rhombohedral perovskite LaAlO₃, Hf_Al–Hf_Al
functional: HSE
total magnetic moment in charge state +2: 0 Bohr magnetons